DFT results

r²SCAN gives ScTaC2 (R-3m) (remark: metallic, and in good metals electrons carry most of the heat) an electronic thermal conductivity from the Wiedemann–Franz law at 300 K of 40 W/(m K), a bulk modulus divided by modulus of rigidity of 1.30, a speed of sound (longitudinal) of 7.47 km/s, a speed of sound (transverse waves) of 4.61 km/s, an average elastic wave velocity vm of 5.09 km/s, a θ_Debye of 667 K and a κL,min of 1.8 W/(m K).
r2SCAN+rVV10 gives La2InBi5 (Cmmm) a hyperbolic bandwidth of 0.00 eV and an average interband ε₂ between 800 and 2500 nm of 57.
r²SCAN predicts that Mg8GaSn2 (C2/m) has a Re εr at 633 nm wavelength of -14 and an optical dielectric constant (imaginary part, 633 nm) of 32.
r²SCAN gives Zr5Co4Zn (P4/mmm) a DOS at EF of 0.44 per eV per atom.
HSE06 gives CaGa2I6 (R3) a calculated smallest direct gap of 3.44 eV, a calculated Eg^SOC of 3.22 eV and a calculated direct band gap with SOC of 3.32 eV.
r²SCAN gives Al2(HPO3)3·4H2O (P21) an electron band mass of 1.50 m0.
HSE06 gives Pa2PuO7 (R-3m) a calculated smallest direct gap of 3.13 eV.
HSE06 gives Ba7Te5Se (Cmcm) a calculated band gap of 0.00 eV.